First-principles data

Task: estimate the DFT-r2SCAN result for an O atom (bonded to 1 Ga and 2 Zn; 2.62 Å from the defect) at interstitial H (charge -1; as H on metal; nearest metals Zn at 1.7 Å, Zn at 1.7 Å, Zn at 2.8 Å, Zn at 3.1 Å and Ga at 3.2 Å) in a-Ga-Zn-O (cation ratio Ga:Zn = 1:1) (remark: not checked against measurements; a learned potential made the glass; usually not the lowest form at this charge; without the cell's charged background, about 0.2 eV higher per unit of positive charge; with the core hole its sign may differ).
Answer: initial-state O 1s binding-energy shift (relative to its element's mean in the defect-free film) -0.86 eV and initial-state O 1s binding-energy shift (relative to the same atom without the defect) -0.47 eV

Task: estimate the CCSD(T)//ωB97X-D3(BJ) result for the removal of one chlorine atom from an isolated MoCl6 molecule to leave MoCl5 (remark: not checked against measurements; some of this molecule's thresholds have a large triples correction).
Answer: bond dissociation energy at 0 K 1.27 eV

Task: estimate the TASK on r2SCAN geometries result for zirconium-doped GaAs (F-43m) with a dopant concentration of 3.4×10²⁰ atoms/cm³ (1.56% of the gallium replaced) (periodic array of neutral dopants, at the undoped r2SCAN lattice, no spin-orbit coupling) (remark: not checked against measurements).
Answer: band velocity relative to the undoped band's (corrected for the array's band folding, conduction band, at the level that one electron per dopant would reach) 0.94, spectral weight kept by the unfolded band (conduction band, at the level that one electron per dopant would reach) 94 %, share of the band on Zr (conduction band, at the level that one electron per dopant would reach) 3.0 % and share of the band on the replaced atom before doping (conduction band, at the level that one electron per dopant would reach) 1.0 %

Task: estimate the HSE06 on r2SCAN geometries result for an In atom (bonded to 5 O; 2.95 Å from the defect) at interstitial H (charge +1; as a hydroxyl; nearest metals Zn at 2.5 Å, In at 2.8 Å, In at 2.9 Å, In at 2.9 Å and In at 3.0 Å) in amorphous multicomponent oxide with In, Ga and Zn cations in a mole ratio of 10:1:1 (remark: such values missed their lab check, which had only other elements; a learned potential made the glass).
Answer: quadrupole coupling C_Q of ¹¹⁵In -221 MHz

Q: What does PBEsol (partly with r2SCAN force constants) + T-matrix give for Bi on Ge's site in zinc-blende GeSi (F-43m) (ordered model, charge +1) (remark: not checked against measurements; the real, disordered material conducts heat much less well)?
A: The lowest resonant phonon-scattering frequency (sharp or broad, from the scattering phase shifts) is 1.8 THz.

Q: What does harmonic transition-state theory on r2SCAN+rVV10//rev-vdW-DF2 give for RuCl4* dissociation to RuCl3* + Cl* on the (100) face of Al-terminated RuAl carrying 2.8 CH3CH(CH2)CH3 per nm² (1.07 nm² cell) (remark: the same calculation in rev-vdW-DF2 missed its lab check on clean surfaces' barriers; may be too fast, as any rise to the separated fragments isn't counted; may be bound too weakly, as this method favours another spin)?
A: The log10 of the reaction probability per collision from the gas (300 °C, if the layer doesn't block it) is 0.0.

Q: What does DFT-PBEsol give for substitutional Al (Al_Ge) in alpha-germanium (at the measured lattice, charge -1, Td symmetry, local vibrational mode: the only one, 3-fold degenerate)?
A: The harmonic wavenumber (64-site cell, one k-point) is 375 cm-1.

Q: What does r2SCAN on HSE06 geometries give for substitutional Hg (Hg_C) in carbon (Fd-3m, cubic) (charge +1, spin 3/2, about Td symmetry, nucleus: C with 4 C at 1.49 to 1.56 Å, 1.49 Å from the atom with the most spin, mean of 12 alike) (remark: in a test radical the isotropic part was over 25% off the all-electron value)?
A: The isotropic ¹³C hyperfine coupling a is -4.94 MHz and the axial ¹³C hyperfine coupling b (A∥ = a + 2b) is 0.74 MHz.

Task: estimate the rev-vdW-DF2//r2SCAN+rVV10 result for the reaction O-Sn(tBu)(NMe2)2* + H2O → O-Sn(tBu)(NMe2)(OH)* + HNMe2 (co-reactant's ligand exchange; following O-H* + Sn(tBu)(NMe2)3 → O-Sn(tBu)(NMe2)2* + HNMe2; the grafted Sn is bonded to one O of the surface) on hydroxylated rutile SnO2 (110) surface with terminal and bridging OH densities of 4.7 and 4.7 nm⁻² respectively (1.29 nm² cell) (remark: not checked against measurements; other bonds change too; sensitive to the slab's thickness).
Answer: reaction energy (from the separated reactants to the separated products) -0.25 eV, reaction energy (from the separated reactants to the adsorbed products, before desorption) -0.71 eV and desorption energy of the gaseous product 0.46 eV

Task: estimate the transition-state theory on r2SCAN+rVV10 result for a single Ag adatom on bare rutile TiO2(110) (remark: this method missed its lab check on barriers; the search for paths was incomplete; may depend on the cell and k-mesh; depends on the slab's thickness; only a scale, as the barrier is under 3 kT).
Answer: rate per path of hopping in the easiest direction (25 °C) 3.7e+11 s⁻¹, rate per path of hopping in the easiest direction (100 °C) 4.5e+11 s⁻¹, rate per path of hopping in the easiest direction (250 °C) 5.6e+11 s⁻¹ and rate per path of hopping in the easiest direction (400 °C) 6.3e+11 s⁻¹

Task: estimate the LAK on r2SCAN geometries result for an O atom (bonded to 3 Ga; 2.94 Å from the defect) at an O vacancy with one H 2.2 Å away (charge -1; as H on metal; the missing O was bonded to 2 Ga and 1 Zn; the metals nearest to the vacant site are Ga at 1.4 Å, Ga at 1.6 Å, Zn at 2.4 Å, Ga at 2.7 Å and Zn at 3.1 Å) in a-Ga-Zn-O (cation ratio Ga:Zn = 5:1) (remark: such values missed their lab check; a learned potential made the glass; metals trap two of the electrons).
Answer: quadrupole coupling C_Q of ¹⁷O 5.35 MHz

Q: What does DFT-PBEsol give for Cu substituting for Si at the symmetric Σ3 [1-10] tilt grain boundary with (111) boundary plane in fluorite NiSi2 (one solute atom per 0.88 nm²) (remark: not checked against measurements)?
A: The Rice-Wang change in the work of separation per solute atom (negative if embrittling) (solute at its most stable site on either fracture surface) is -1.19 eV.

Task: estimate the DD-PBE0 on HSE06 geometries result for a S–N defect pair (S_O–N_O) in B4 zinc oxide (charge +2, spin 1/2, about C1 symmetry, nucleus: Zn with 3 O at 1.92 to 1.95 Å and 1 S at 2.33 Å, 3.24 Å from the atom with the most spin) (remark: the isotropic part lacks core polarization).
Answer: isotropic ⁶⁷Zn hyperfine coupling a -5.64 MHz and axial ⁶⁷Zn hyperfine coupling b (A∥ = a + 2b) 0.80 MHz

Q: What does rev-vdW-DF2 give for the reaction Rh(EtCp)(cod)* + O* → Rh(cyclo[C(CHCH3)CHCHCHCH])(cod)* + OH* on Rh(111) precovered with 7.6 O per nm² (1.57 nm² cell, cod: 1,5-cyclooctadiene) (remark: the layer has a lower arrangement that the search missed; the search may have missed a lower arrangement of the layer)?
A: The C-H distance in the transition state (breaking bond) is 1.41 Å, the H-O distance in the transition state (forming bond) is 1.21 Å, the magnitude of the transition state's imaginary frequency (rigid slab) is 1393 cm-1, the net Bader charge on the adsorbate in the transition state is 0.11 e and the zero-point correction to the forward barrier is -0.18 eV.

Q: What does DFT-r2SCAN give for indium arsenide (F-43m, cubic) (in compression along [111], other stresses relaxed) (remark: past the first instability in r2SCAN)?
A: The distance between the In-As neighbours that the load stretches most (at 20% compressive strain) is 2.661 Å, the distance between the In-As neighbours that the load stretches most (at 22% compressive strain) is 2.671 Å, the distance between the In-As neighbours that the load stretches most (at 24% compressive strain) is 2.686 Å and the distance between the In-As neighbours that the load stretches most (at 26% compressive strain) is 2.709 Å.

Task: estimate the DFT-r2SCAN result for Al3Sc (Pm-3m) (L12 structure, in biaxial tension in (100), equal strains in the plane, free along its normal).
Answer: lowest phonon frequency (over a small supercell's wavevectors without the translations, negative if imaginary, at 6% biaxial strain) 3.03 THz and lowest phonon frequency (over a small supercell's wavevectors without the translations, negative if imaginary, at 8% biaxial strain) 2.18 THz